According to PBE, cubic NiFe (No. 221) has a ΔE_f of 0.1 eV per atom.
According to SevenNet-0 (machine-learned potential), Sr3Bi4 (Fdd2) has a V/N of 37 A^3/atom.
According to PBEsol, a free-standing 2D crystal of VCrCl6 (uniaxial strain of -0.5% in the sheet plane, transverse to the shortest primitive vector) has an ionization energy of 5.8 eV.
According to MACE-MPA-0 (machine-learned potential), orthorhombic Pt5Ni3 (No. 35) has a G_H of 69.14 GPa, a Young's modulus E in the Hill approximation of 188.5 GPa, a Poisson's ratio (Voigt–Reuss–Hill average) of 0.363, a longitudinal wave velocity of the polycrystalline aggregate of 4.367 km/s, a polycrystalline shear wave velocity of 2.022 km/s and a Debye temperature derived from elastic moduli of 280.5 K.